Simulation summary

harmonic transition-state theory on RPBE//rev-vdW-DF2 predicts that the reaction NH* → H* + N* on Ru/Si-terminated CsCl-type RuSi(110) has a base-10 logarithm of the forward reaction rate constant in s⁻¹ at 200 °C of -0.4, a base-10 logarithm of the forward reaction rate constant in s⁻¹ at 300 °C of 2.0, a base-10 logarithm of the forward reaction rate constant in s⁻¹ at 400 °C of 3.7 and a log10 of the backward rate constant in site⁻¹ s⁻¹ at 300 °C and unit coverages of 6.3.
harmonic transition-state theory on rev-vdW-DF2 predicts that CH₃O* dissociation to HCHO* + H* at the (111) surface of platinum (remark: this method missed its lab check on barriers) has a base-10 logarithm of the forward reaction rate constant in s⁻¹ at 200 °C of 11.8, a base-10 logarithm of the forward reaction rate constant in s⁻¹ at 300 °C of 12.0, a base-10 logarithm of the forward reaction rate constant in s⁻¹ at 400 °C of 12.1 and a log10 of the backward rate constant in site⁻¹ s⁻¹ at 300 °C and unit coverages of 7.9.
harmonic transition-state theory on r2SCAN+rVV10//rev-vdW-DF2 gives the reaction CH3CH* → CH3C* + H* on N/Ti-terminated TiN(100) (remark: the same calculation in rev-vdW-DF2 missed its lab check on barriers) a base-10 logarithm of the forward reaction rate constant in s⁻¹ at 200 °C of 3.8, a base-10 logarithm of the forward reaction rate constant in s⁻¹ at 300 °C of 5.5, a base-10 logarithm of the forward reaction rate constant in s⁻¹ at 400 °C of 6.7 and a log10 of the backward rate constant in site⁻¹ s⁻¹ at 300 °C and unit coverages of 9.7.
harmonic transition-state theory on optB88-vdW//rev-vdW-DF2 predicts that the elementary step CH₂C(O)CHC(CH₂)O* + O* → CH₂C(O)CHC(CH)O* + OH* on Mo(111) (remark: the same calculation in rev-vdW-DF2 missed its lab check on barriers) has a log10 k_fwd (s⁻¹ per site, unit coverages) at 200 °C of -0.5, a log10 k_fwd (s⁻¹ per site, unit coverages) at 300 °C of 1.9, a log10 k_fwd (s⁻¹ per site, unit coverages) at 400 °C of 3.6 and a log10 of the backward rate constant in site⁻¹ s⁻¹ at 300 °C and unit coverages of 7.1.
harmonic transition-state theory on r2SCAN+rVV10//rev-vdW-DF2 gives the reaction Ru(Me-amd)2(CO)2* + H* → Ru(Me-amd)(CO)2* + HMe-amd* on Ru(0001) precovered with 5.0 H per nm² (1.59 nm² cell, HMe-amd: N,N'-dimethylacetamidine, Me-amd: N,N'-dimethylacetamidinate) (remark: the same calculation in rev-vdW-DF2 missed its lab check on clean surfaces' barriers; the saddle has no imaginary mode on a rigid slab; the search may have missed a lower arrangement of the layer; the barrier may be too low, as DFT didn't follow the whole path; DFT didn't follow the whole path; may be too fast, as any rise to the separated fragments isn't counted) a log10 k_fwd (s⁻¹ per site, unit coverages) at 200 °C of 4.8, a log10 k_fwd (s⁻¹ per site, unit coverages) at 300 °C of 6.3 and a log10 k_fwd (s⁻¹ per site, unit coverages) at 400 °C of 7.4.
harmonic transition-state theory on r2SCAN+rVV10//rev-vdW-DF2 gives the reaction CH3CCHN(CH3)CH3* → CH3CCN(CH3)CH3* + H* on Al/Ni-terminated NiAl(110) (remark: the same calculation in rev-vdW-DF2 missed its lab check on barriers) a base-10 logarithm of the forward reaction rate constant in s⁻¹ at 200 °C of 7.6, a base-10 logarithm of the forward reaction rate constant in s⁻¹ at 300 °C of 8.7, a base-10 logarithm of the forward reaction rate constant in s⁻¹ at 400 °C of 9.4 and a log10 of the backward rate constant in site⁻¹ s⁻¹ at 300 °C and unit coverages of 6.4.
harmonic transition-state theory on RPBE//rev-vdW-DF2 gives the Mo(NH₃)F₂(ad) → Mo(NH₂)(HF)F(ad) step on the Mo/N termination of β-Mo₂N(001) a base-10 logarithm of the forward reaction rate constant in s⁻¹ at 200 °C of 1.7, a base-10 logarithm of the forward reaction rate constant in s⁻¹ at 300 °C of 3.5, a base-10 logarithm of the forward reaction rate constant in s⁻¹ at 400 °C of 4.7 and a log10 of the reverse rate constant in s⁻¹ at 300 °C of 11.0.
harmonic transition-state theory on RPBE//rev-vdW-DF2 predicts that the reaction Rh(acac)(CO)2* + O* → Rh(acac)(CO)* + CO2* on Rh(111) precovered with 7.6 O per nm² (1.57 nm² cell, acac: acetylacetonate) (remark: the layer rearranges into a higher form than its reference, and a lower one may exist; the search may have missed a lower arrangement of the layer; the barrier may be too low, as DFT didn't follow the whole path; DFT didn't follow the whole path; may be too fast, as any rise to the separated fragments isn't counted) has a log10 k_fwd (s⁻¹ per site, unit coverages) at 200 °C of 1.6, a log10 k_fwd (s⁻¹ per site, unit coverages) at 300 °C of 3.6 and a log10 k_fwd (s⁻¹ per site, unit coverages) at 400 °C of 5.1.
harmonic transition-state theory on optB88-vdW//rev-vdW-DF2 gives the surface reaction Al(CH₃)₃Cl* → Al(CH₃)₃* + Cl* on the Al-terminated γ-TiAl(110) surface (remark: the same calculation in rev-vdW-DF2 missed its lab check on barriers; only an estimate, as no saddle converged) a base-10 logarithm of the forward reaction rate constant in s⁻¹ at 200 °C of 8.6, a base-10 logarithm of the forward reaction rate constant in s⁻¹ at 300 °C of 9.4, a base-10 logarithm of the forward reaction rate constant in s⁻¹ at 400 °C of 9.9 and a log10 of the backward rate constant in site⁻¹ s⁻¹ at 300 °C and unit coverages of 8.6.
harmonic transition-state theory on rev-vdW-DF2 gives the conversion of SiF* + H* to HF* + Si* over PtSi(011) with Si termination (b the shortest axis, c the longest) (remark: this method missed its lab check on barriers) a log10 k_fwd (s⁻¹ per site, unit coverages) at 200 °C of -7.5, a log10 k_fwd (s⁻¹ per site, unit coverages) at 300 °C of -3.9, a log10 k_fwd (s⁻¹ per site, unit coverages) at 400 °C of -1.3 and a log10 of the backward rate constant in site⁻¹ s⁻¹ at 300 °C and unit coverages of 11.5.
harmonic transition-state theory on r2SCAN+rVV10//rev-vdW-DF2 predicts that the reaction Hf(N(CH3)2)(NH3)* → Hf(N(CH3)2)(NH2)* + H* on Hf/N-terminated HfN(100) (remark: the same calculation in rev-vdW-DF2 missed its lab check on barriers; the program warned about an electronic state; the barrier may be too low, as DFT didn't follow the whole path) has a base-10 logarithm of the forward reaction rate constant in s⁻¹ at 200 °C of 11.6, a base-10 logarithm of the forward reaction rate constant in s⁻¹ at 300 °C of 11.7, a base-10 logarithm of the forward reaction rate constant in s⁻¹ at 400 °C of 11.8 and a log10 of the backward rate constant in site⁻¹ s⁻¹ at 300 °C and unit coverages of -6.0.
harmonic transition-state theory on rev-vdW-DF2 gives the reaction Mo(cyclo[CCHCHCHCH])(Cp)* → Mo(Cp)* + cyclo[CCHCHCHCH]* on Si-terminated Mo3Si(110) (remark: this method missed its lab check on barriers) a base-10 logarithm of the forward reaction rate constant in s⁻¹ at 200 °C of 3.1, a base-10 logarithm of the forward reaction rate constant in s⁻¹ at 300 °C of 4.9, a base-10 logarithm of the forward reaction rate constant in s⁻¹ at 400 °C of 6.1 and a log10 of the backward rate constant in site⁻¹ s⁻¹ at 300 °C and unit coverages of 1.8.
harmonic transition-state theory on rev-vdW-DF2 predicts that CH₂CCH(ads) → CHCCH(ads) + H(ads) on ε-TaN(101̄1) (N termination) (remark: this method missed its lab check on barriers) has a base-10 logarithm of the forward reaction rate constant in s⁻¹ at 200 °C of -3.0, a base-10 logarithm of the forward reaction rate constant in s⁻¹ at 300 °C of -0.1, a base-10 logarithm of the forward reaction rate constant in s⁻¹ at 400 °C of 2.0 and a log10 of the backward rate constant in site⁻¹ s⁻¹ at 300 °C and unit coverages of 1.2.
harmonic transition-state theory on optB88-vdW//rev-vdW-DF2 gives the reaction TaI* → Ta* + I* on Si-terminated TaSi2(10-12) (remark: the same calculation in rev-vdW-DF2 missed its lab check on barriers; the surface itself rearranges) a base-10 logarithm of the forward reaction rate constant in s⁻¹ at 200 °C of -3.2, a base-10 logarithm of the forward reaction rate constant in s⁻¹ at 300 °C of -0.5, a base-10 logarithm of the forward reaction rate constant in s⁻¹ at 400 °C of 1.4 and a log10 of the backward rate constant in site⁻¹ s⁻¹ at 300 °C and unit coverages of 8.7.
harmonic transition-state theory on rev-vdW-DF2 predicts that the reaction SiCl3F* → SiCl3* + F* on Si-terminated tetragonal WSi2(112) (remark: this method missed its lab check on barriers; a lower path, on which other bonds change too, may exist; only an estimate, as no saddle converged) has a base-10 logarithm of the forward reaction rate constant in s⁻¹ at 200 °C of 5.1, a base-10 logarithm of the forward reaction rate constant in s⁻¹ at 300 °C of 6.4, a base-10 logarithm of the forward reaction rate constant in s⁻¹ at 400 °C of 7.2, a log10 of the backward rate constant in site⁻¹ s⁻¹ at 300 °C and unit coverages of -4.7 and a log10 of the reactive sticking probability at 300 °C of -6.6.
harmonic transition-state theory on rev-vdW-DF2 predicts that the reaction cyclo[C(CH2CH3)(SiCl2)CHCHCHCH]* → (EtCp)* + SiCl2* on Ni-terminated δ-Ni2Si(100) (axes b < a < c) (remark: this method missed its lab check on barriers) has a base-10 logarithm of the forward reaction rate constant in s⁻¹ at 200 °C of 0.7, a base-10 logarithm of the forward reaction rate constant in s⁻¹ at 300 °C of 3.1, a base-10 logarithm of the forward reaction rate constant in s⁻¹ at 400 °C of 4.8 and a log10 of the backward rate constant in site⁻¹ s⁻¹ at 300 °C and unit coverages of 0.6.